Compound; Symmetry; System; Method; Remark; Substitution energy [eV]
Ni3 O8 V2; Cmce; Fe substituting for Ni (site 2 of 2), substitution level 1/6; r²SCAN+rVV10; -; -0.27
Cd1 Cu2 S3 Se1 Sn1; Cm; Bi substituting for Sn, substitution level 1/4; LDA; doubtful: it includes the strain energy of another functional's geometry; 1.22
Ga6 Se1 Te5; -; Hg substituting for Ga (site 2 of 6) in a sheet, substitution level 1/18; mBEEF; doubtful: it includes the strain energy of another functional's geometry; 1.22
Ba1 Ga3 Mn1; P4/mmm; Al substituting for Ga, substitution level 1/18; HSE06; doubtful: it includes the strain energy of another functional's geometry; 0.35
In1 Rh2 Si1; P4/mmm; Ag substituting for In, substitution level 1/8; PBEsol; -; -0.19
Cu1 O3 Si1; Pmma; Ca substituting for Cu, substitution level 1/8; SevenNet-l3i5+D3(BJ) (machine-learned potential); not the ground state; -5.29
zinc-blende MgSe; -; Ti substituting for Mg, substitution level 1/27; r2SCAN; -; 1.39
Hf4AuGaN2; P-6m2; Al substituting for Ga, 1 in 4; SevenNet-0 (machine-learned potential); -; 0.10
Mn2FeGe; P4/mmm; V substituting for Mn, 1 in 16; r2SCAN; doubtful: it relaxed to a cell whose proportions differ from the given one's by over 8%; -0.20
Pd1 Pt2 Zn3 Zr3; P31m; Al substituting for Zn, substitution level 1/9; PBEsol; -; -0.66
Al6 Co1 Cu3; P3m1; Hg substituting for Al (site 6 of 6), substitution level 1/18; TM; doubtful: it includes the strain energy of another functional's geometry; 0.91
fergusonite LaNbO₄; C2/c; Y substituting for La, substitution level 1/4; BEEF-vdW; doubtful: it includes the strain energy of another functional's geometry; 0.11
Al3 Ga1 N2 P2; Cm; S substituting for N (next to 3 Al and 1 Ga), substitution level 1/8; WC; doubtful: it includes the strain energy of another functional's geometry; -0.06
Al4 W1; Cm; Na substituting for W (11-fold site), substitution level 1/6; N12; doubtful: it includes the strain energy of another functional's geometry; 2.60
Mg1 O6 Pd3; Cmmm; Li substituting for Mg, substitution level 1/4; PBEsol; -; 2.78
Ca1 Fe6 Ge6; P6/mmm; Pt substituting for Fe, substitution level 1/18; PBEsol; doubtful; -0.10